## CuGeTi2 (P4/mmm, no. 123)
PET-OMat-S (machine-learned potential) results
bulk modulus: 125 GPa

## CaN2Ta (R-3m, no. 166)
GGA-PBEsol results
bulk modulus: 214 GPa

## Ag5Al4Zn3 (Cm, no. 8)
SevenNet-l3i5 (machine-learned potential) results
bulk modulus: 84 GPa

## AcNa2ScSe4 (P2/m, no. 10)
SevenNet-0 (machine-learned potential) results
bulk modulus: 36 GPa

## AsCZr2 (R3m, no. 160)
GGA-PBEsol results
bulk modulus: 169 GPa

## GePt2SiTi2 (P-4m2, no. 115)
PET-OMAD-S (machine-learned potential) results
bulk modulus: 164 GPa

## Cd2SSe2Sn (P3m1, no. 156)
GGA-PBEsol results
bulk modulus: 68 GPa

## GeIrLa (P-6m2, no. 187)
GGA-PBEsol results
bulk modulus: 108 GPa

## CsGaHSb (P3m1, no. 156)
PET-OMat-S (machine-learned potential) results
bulk modulus: 23 GPa

## K3RbS4Tl4 (P3m1, no. 156)
GGA-PBEsol results
bulk modulus: 18 GPa

## AgAlMo3Nb3 (Pmm2, no. 25)
PET-OMat-S (machine-learned potential) results
bulk modulus: 168 GPa

## CaFe3Si6Sr2 (C2/m, no. 12)
r²SCAN results
bulk modulus: 96 GPa

## Cu3In3SeS5 (P31m)
GGA-PBEsol results
bulk modulus: 70 GPa

## In2K (Imma, no. 74)
GGA-PBEsol results
bulk modulus: 24 GPa

## ordered AlAs0.8Sb0.2 (I-4m2, no. 119)
PET-MAD-S 1.6 (machine-learned potential) results
bulk modulus: 64 GPa

## AgCuRb2Se4Zn2 (C2/m, no. 12)
GGA-PBEsol results
bulk modulus: 22 GPa

## Pd6SiY (P4/mmm, no. 123)
MACE-MPA-0 (machine-learned potential) results
bulk modulus: 159 GPa

## NbPdSi (P63/mmc, no. 194)
HSE results
bulk modulus: 208 GPa

## AgCaGaLa (F-43m, no. 216)
HSEsol results
bulk modulus: 52 GPa

## AlGaNP (P1, no. 1)
PET-MAD-S 1.6+D3(BJ) (machine-learned potential) results
bulk modulus: 119 GPa

## Cl3GeNa (R3c, no. 161)
PET-OMat-S (machine-learned potential) results
bulk modulus: 3 GPa

## AgSbO2 (C2/c)
vdW-DF2 results
remark: doubtful: the cell is unstable against strain in DFT
bulk modulus: 27 GPa

## Ti2Ni2GeSi (P4mm)
GGA-PBEsol results
bulk modulus: 171 GPa

## Ti3Pt3Ge2C (I-4m2)
GGA-PBEsol results
bulk modulus: 173 GPa